DFT results

Al₅W (P6₃22) | r2SCAN meta-GGA (remark: not checked against measurements) | Fermi surface area summed over both spins: 12.4 Å⁻² | mean Fermi velocity: 8.21 ×10⁵ m/s | density of states at the Fermi level: 0.153 states/(eV atom)